| crystal | case | theory | ρ₀λ product (constant mean free path approximation) [×10⁻¹⁶ Ω m²] |
|---|---|---|---|
| B2 RhSc | geometry optimized at the r²SCAN level | r²SCAN | 17.4 |